{"formula": "Zr2VCu3", "sg": "R-3m", "xc": "optB88-vdW", "calculated VBM–CBM gap [eV]": 0.00}
{"formula": "Cs2LiFeCl6", "case": "film, in (110) orientation,, t ≈ 14 Å, outermost Cl atoms replaced with Br", "xc": "HSE06 hybrid DFT", "calculated VBM–CBM gap [eV]": 1.33}
{"formula": "Ti4Ru5Al", "sg": "#123", "xc": "HSE06 hybrid DFT", "calculated VBM–CBM gap [eV]": 0.00}
{"formula": "NbAuSe2", "sg": "P63/mmc", "case": "(10-10) surface, 8.9 Å film", "xc": "HSE12s+SOC", "calculated VBM–CBM gap [eV]": 0.00}
{"formula": "Hf4CuP", "sg": "P4/mcc", "xc": "GGA-PBEsol", "calculated VBM–CBM gap [eV]": 0.00}
{"formula": "Ni5SnAs2(0 0 1)", "sg": "#71", "case": "film 11.1 angstroms in thickness", "xc": "WC", "calculated VBM–CBM gap [eV]": 0.00}
{"formula": "RuPt(11-20)", "sg": "#187", "case": "film 4.1 angstroms in thickness", "xc": "r2SCAN meta-GGA", "calculated VBM–CBM gap [eV]": 0.00}
{"formula": "Ti3FeRh2(1 0 1)", "sg": "#123", "case": "film 5.6 angstroms in thickness", "xc": "HSE06 hybrid DFT", "calculated VBM–CBM gap [eV]": 0.00}